formula  symmetry  system  functional  lattice volume expansion due to a single palladium interstitial [Å3]  difference in total cell magnetic moment (with minus without one interstitial Pd atom) [μ_B]
beta-Ga2Se3  Cc  interstitial Pd  r2SCAN  15.6  0.00